| formula | space group | case | functional | remark | result |
|---|---|---|---|---|---|
| CH4 on the (0001) surface of ruthenium precovered with 13.8 CH species per nm² | - | surface cell area 1.02 nm² | rev-vdW-DF2 | - | net adsorbate charge (Bader partitioning of the electron density) -0.01 e; change in surface work function after adsorption 0.02 eV; wavenumber of the stiffest harmonic adsorbate mode 3058 1/cm |
| single K atom on suspended single-layer GaS with one V_S in the top face | - | at its adsorption site for approach from above, sheet supercell of 63 atoms | HSE06+rVV10 on r2SCAN+rVV10 geometries | - | highest occupied level relative to vacuum on the atom side -4.06 eV; lowest unoccupied level relative to vacuum on the atom side -3.17 eV |
| glassy InGaZnO4 | - | O atom (bonded to 1 In and 3 Zn at 1.87 to 2.18 Å), pristine structure from quench run 4 | LAK on r2SCAN geometries | such values missed their lab check; a learned potential made the glass; the sign means little, as η is near 1 | ¹⁷O quadrupole coupling C_Q (eQV_zz/h) -2.24 MHz |
| one N atom replacing one O atom in amorphous In-Ga-Zn oxide (In:Ga:Zn atomic ratio 5:1:6) | - | in place of an O atom that was bonded to two Zn (2.02, 2.03 Å) and two In (2.17, 2.19 Å) | r2SCAN | a learned potential made the glass; not checked against measurements, and a related check on crystals missed; a single hole may be bound too weakly; one site in one model; in a larger cell the conduction band may take its electrons | effective electron correlation energy (U) 0.38 eV |
| alpha-aluminum oxide | R-3c, no. 167 | V_O–V_O center, ground-state configuration in each charge state | HSE06 | not checked against measurements | ε(+/0) − E_v 4.31 eV; dε(+1/0)/dP, referenced to the VBM -13 meV/GPa; pressure coefficient of the depth of the (+1/0) charge transition level below the conduction band edge 64 meV/GPa |
| gas-phase reaction Ru(C2H5)Cp(CO) + Si(OH)(OSiH3)3 → RuH(OSi(OSiH3)3)(C2H5)Cp(CO) | - | second reactant: a molecular model of a lone silanol; surface modeled: silica | ωB97M-V//ωB97X-D3(BJ) | not checked against measurements; a species has a lower, rearranged form | molar reaction enthalpy Δ_rH at T = 298 K 18.7 kJ mol⁻¹; Δ_rG(100 °C, 1 bar) 104.3 kJ mol⁻¹; Δ_rG(200 °C, 1 bar) 127.7 kJ mol⁻¹; Δ_rG(300 °C, 1 bar) 151.0 kJ mol⁻¹; Δ_rG(400 °C, 1 bar) 174.2 kJ mol⁻¹ |
| gas-phase ion-pair formation e⁻ + GaF3(py) → GaF3⁻ + pyridine⁺ + e⁻ | - | py: pyridine | B2GP-PLYP-D3(BJ)//ωB97X-D3(BJ) | not checked against measurements | 0 K thermochemical threshold energy 9.12 eV |
| a-HfO2 with a surface OH coverage of 6.7 per nm² | - | reaction O-H* + Hf(OtBu)4 → O-Hf(OtBu)3* + tBuOH (Hf(OtBu)4 = tetrakis(tert-butoxo)hafnium) at a full inhibitor layer of acetylacetone (enol) (bound by Hacac + OH* → C5H7O2* + H2O; 3.3 per nm²), 1.19 nm² supercell | rev-vdW-DF2//r2SCAN+rVV10 | not checked against measurements; crowded by its periodic images; from a constrained structure, not a true saddle; one patch of a glass that a learned potential made | reaction barrier from the adsorbed state 4.48 eV |
| dissociative electron attachment to gas-phase (LiH)2 yielding LiH⁻ and LiH | - | - | r2SCAN-D4//ωB97X-D3(BJ) | not checked against measurements | 0 K thermochemical threshold energy 1.54 eV |
| bare W(110) | - | reaction C5H7O2* + H2 → Hacac + H* at a full inhibitor layer of acetylacetone (enol) (bound by Hacac → C5H7O2* + ½ H2; 2.7 per nm²), 1.48 nm² cell, gas at 10 Pa | transition-state theory on optB88-vdW//r2SCAN+rVV10 | r2SCAN+rVV10 missed its lab check on layers' densities and losses; the loss may only thin the layer | log10 of the site-normalised net rate (s⁻¹) at 150 °C, parallel reactions not considered -17.8; log10 of the site-normalised net rate (s⁻¹) at 250 °C, parallel reactions not considered -11.5; log10 of the site-normalised net rate (s⁻¹) at 350 °C, parallel reactions not considered -8.1; log10 of the site-normalised net rate (s⁻¹) at 450 °C, parallel reactions not considered -5.7 |
| SiO2/4H-SiC (polar faces) | - | O atom (bonded to 1 H at 0.97 Å and 1 Si at 1.65 Å with an angle of 112°; bonded to the added H; 3.1 Å into the amorphous SiO2 from the interface at the Si face (0001) of 4H-SiC) at interstitial H (charge +1; 3.8 Å into the amorphous SiO2 from the interface at the Si face (0001) of 4H-SiC) in a stack | PBEsol ΔSCF on HSE06 geometries | atoms' shifts narrowly missed their lab check; one small model of the interface; a bond of the stack has broken | O 1s core-level shift with respect to the mean binding energy in the interior of a-SiO2 without the defect 1.42 eV; O 1s binding energy shift due to initial-state effects, relative to the line averaged over the interior of the amorphous SiO2 before the defect is introduced 1.31 eV; final-state contribution to the O 1s core-level shift relative to the mean line inside defect-free amorphous SiO2 0.11 eV |
| cubic boron arsenide | F-43m, no. 216 | substitutional S solute on the As site at a coherent (111) twin boundary, rotational twin, +1 charge state, energy zero at its bulk site on the lower-energy side of the polar interface | r2SCAN (VASP) | not checked against measurements; uncertain by about 0.005 eV from the potential step across the fault | segregation energy in a hexagonally stacked layer 1.1 Å from the fault centre towards the cation face 0.049 eV; E_site (cubic stacking, 1.7 Å from the fault midplane toward the anion face) 0.003 eV; E_site at d = 3.8 Å from the fault center (cation-face side, cubic layer) 0.034 eV; E_site (cubic stacking, 4.5 Å from the fault midplane toward the anion face) -0.002 eV; E_site at d = 6.6 Å from the fault center (cation-face side, cubic layer) 0.029 eV |
| conversion of adsorbed OCHNCHO and adsorbed oxygen into adsorbed OCHNCO and adsorbed OH on Cu(111) | - | - | r2SCAN+rVV10//rev-vdW-DF2 | the same calculation in rev-vdW-DF2 missed its lab check | E_act vs. separately adsorbed reactants 1.62 eV |
| chain-C6 adsorbed on Si-terminated CoSi2(111) | - | chain-C6: a chain of bare carbon atoms | rev-vdW-DF2 | this method missed its lab check; the surface itself rearranges | formation energy relative to CH4(g) and H2(g) 11.56 eV |
| bare (0001) face of beta-phase Si3N4 | - | etch step *NH2 + *NH → *N + NH3(g) (NH3 forming from NH2 and a neighbouring NH; once the site has reacted with 3 HCl), 1.50 nm² surface cell | r2SCAN+rVV10 | not checked against measurements; the surface is metastable, as it has a lower form | energy of the desorbed gaseous product relative to its adsorbed state 2.12 eV |
| the gas-phase ion-pair formation e⁻ + PH2(SH) → PH2⁺ + SH⁻ + e⁻ | - | - | B2GP-PLYP-D3(BJ)//ωB97X-D3(BJ) | not checked against measurements | 0 K thermochemical threshold energy 10.32 eV |
| bare NiSi(010), in the setting Pnma, whose b is the shortest axis | - | surface Si atom (bonded to 4 Ni and Si, and to Se of the adsorbate; 0.1 Å above the adsorbate-free surface's top heavy atom) beside reacted H2Se (split into Se (on Ni and Si) and 2 × H (on Si)), coverage 0.89 per nm² | r2SCAN+rVV10 | the thin slab distorts; the surface is metastable, as it has a lower form; other products may be lower | shortest Si–Ni bond 2.27 angstrom; maximum Si–Ni bond length 2.44 angstrom; silicon–silicon bond length 2.48 angstrom; Si(surface)-Se(adsorbate) bond distance 2.35 angstrom |
| Al(N(CH3)2)2F/γ-TiAl(110) (Al-terminated) | - | - | rev-vdW-DF2 | - | Al–F bond length in the adsorbate 1.85 angstrom |
| Si(NH2)2F-NHSiH3 + H3PO4 reaction in water (Si–N bond breaking, silicon nitride cluster model) | - | explicit solvation by 3 further H2O, 1 mol dm⁻³ etchant, by an associative mechanism | r2SCAN-D4/SMD//B3LYP-D4 | this method missed its lab check | relative free energy ΔG of the adduct INT3 at 25 °C with the separated reactants as reference -58.1 kJ mol⁻¹; relative Gibbs energy of TS4 (3 H transfers, 25 °C, separated reactants taken as zero) -63.8 kJ mol⁻¹; Gibbs free energy change from the separated reactants to the fourth intermediate (an adduct) at 25 °C -99.2 kJ mol⁻¹; ΔG of TS5 (Si–N cleavage) vs. separated reactants at 25 °C -75.8 kJ mol⁻¹; relative free energy of the product complex (PC) at 25 °C, with the sum of the isolated reactants set to zero -101.5 kJ mol⁻¹ |
| gaseous Ga(triaz) | - | triaz: 1,3-diisopropyltriazenido | PBE0-D3(BJ) | - | μ 0.35 D; E(HOMO) -5.84 eV; calculated H-L gap 4.33 eV; ZPVE 533.4 kJ mol⁻¹; standard entropy S° at 298 K 476 J/(mol K); harmonic vibrational frequency of the most intense IR band 1393 1/cm |
| HI adsorbed on Co/Si-terminated CoSi(100) | - | - | detailed balance with unit sticking on r2SCAN+rVV10//rev-vdW-DF2 | the same calculation in rev-vdW-DF2 missed its lab check on binding energies; the slab's lower magnetic state isn't used | log10(k_d/s⁻¹) for desorption at 200 °C 6.2; log10(k_d/s⁻¹) for desorption at 300 °C 7.7; log10(k_d/s⁻¹) for desorption at 400 °C 8.7 |
| calcium-doped ZrO2 in the polar Pca2_1 phase, Ca on 3.12% of cation sites with compensating V_O on 1.56% of O sites | - | coherently strained (001) film, -1% biaxial, disorder represented by one Zr31CaO63 quasirandom cell, single ferroelectric domain, 1-axis long, 3-axis parallel to the fluorite-referenced polarization | r2SCAN+rVV10 | not checked against measurements | piezoelectric stress coefficient e33 -1.19 C m⁻²; piezoelectric stress coefficient e31 -0.87 C m⁻²; piezoelectric stress coefficient e32 -1.89 C m⁻²; piezoelectric stress coefficient e15 -0.10 C m⁻²; piezoelectric stress coefficient e24 0.74 C m⁻² |
| alpha-quartz silicon dioxide | - | Ge_Si–N_O center, charge +1, spin 1, about C1 symmetry, nucleus: O with 2 Si at 1.58 to 1.64 Å, 2.67 Å from the atom with the most spin | HSE06 | - | smallest-magnitude principal value of the ¹⁷O hyperfine tensor 1.59 MHz; intermediate-magnitude principal value of the ¹⁷O hyperfine tensor 2.50 MHz; ¹⁷O HFC principal value A_ii (greatest in magnitude) -5.67 MHz; core-polarization contribution to the ¹⁷O isotropic hyperfine coupling constant 2.24 MHz |
| a regular O atom near the interface of amorphous SiO2 on amorphous InGaZnO4 | - | 6.3 Å into the amorphous InGaZnO4 from interface 2, total charge +1, reaction: O-H → H on another O, sought towards the channel's middle | r2SCAN | one path at one site in one model; the end is hardly a minimum; not checked against measurements | reverse reaction barrier 0.03 eV; energy change of the reaction (products minus reactants) 0.09 eV |
| In-Ga-Zn oxide (amorphous, 2:1:3 metal atomic ratio) | - | metal atom (of those within 4 Å) whose 1s level changes most at an O vacancy (charge +2) | r2SCAN | such values missed their lab check; a learned potential made the glass; some sites include a lasting rearrangement of the glass | mean absolute ⁶⁷Zn NQCC (C_Q) across 4 sites where that atom is Zn 35.4 MHz; lowest absolute value of C_Q(⁶⁷Zn) across 4 Zn-occupied sites 17.1 MHz; 4-site maximum of the magnitude of C_Q = eQV_zz/h for Zn-67 where the atom in question is Zn 55.6 MHz; variability (1 SD) in the magnitude of the ⁶⁷Zn QCC (C_Q) across 4 Zn-occupied sites 15.8 MHz |
| tetragonal titanium trialuminide | I4/mmm, no. 139 | vacancy-assisted Au migration, occupying the Al lattice site, associated with a missing Al atom | r2SCAN | this method missed its lab check | activation energy for diffusion with a frozen-in vacancy concentration 1.05 eV |
| SiH2OC(CH3)(CHC(CH3)(O))(ads) → SiHOC(CH3)(CHC(CH3)(O))(ads) + H(ads) on Co(0001) | - | - | harmonic transition-state theory on optB88-vdW//rev-vdW-DF2 | the same calculation in rev-vdW-DF2 missed its lab check on barriers; the barrier may be far too high, as the path may not begin at the reactant's lowest pose | log10(k_1/s⁻¹), forward step, T = 200 °C 10.8; log10(k_1/s⁻¹), forward step, T = 300 °C 11.3; log10(k_1/s⁻¹), forward step, T = 400 °C 11.7; log10 of the reverse rate constant in s⁻¹ at 300 °C, per site at unit coverages 10.2 |
| B-niobium(V) oxide | C2/c, no. 15 | Cl_O defect, occupying 8f with 2 Nb neighbours at an average 1.94 Å | r2SCAN | - | number of unpaired electrons per defect of charge +1 0.0; number of unpaired electrons per defect of charge 0 1 |
| gaseous Ge(O)Me | - | name: methyloxogermanium | binary-encounter-Bethe (BEB) theory on Hartree-Fock orbitals with an ωB97M-V threshold | not checked against measurements; its ionization threshold is unsure | 70 eV total electron ionisation (EI) cross-section 7.40 Å²; 100 eV total electron ionisation (EI) cross-section 7.18 Å²; 200 eV total electron ionisation (EI) cross-section 5.67 Å²; 500 eV total electron ionisation (EI) cross-section 3.32 Å²; 1000 eV total electron ionisation (EI) cross-section 2.01 Å² |
| adsorbed cyclo-CH(O)CHCH2CH2CHCH on the (211) surface of rhodium | - | - | optB88-vdW//rev-vdW-DF2 | the same calculation in rev-vdW-DF2 missed its lab check | energy of formation from H2O(g), CH4(g) and H2(g) 5.06 eV |
| gaseous Rh(CO)(PF3) | - | name: carbonyl(trifluorophosphine)rhodium | ωB97M-V//ωB97X-D3(BJ) | not checked against measurements | IE_ad 7.56 eV; vertical electron affinity EA_v 1.49 eV; adiabatic electron affinity E_ea 2.11 eV |
| wet-etch step in which aqueous OH⁻ breaks the Ge-Si bond of the SiGe cluster model Ge(SiH3)(OH)2-SiH3 | - | explicit solvation by 3 further H2O, 1 mol dm⁻³ etchant, by an associative mechanism | B3LYP-D4/C-PCM | this method missed its lab check; ωB97M-V's barriers for Ge and SiGe are far above those from measured etch rates | Gibbs energy change at 25 °C on going from the structure at the foot of the ωB97M-V barrier to the one at its top 84.2 kJ mol⁻¹ |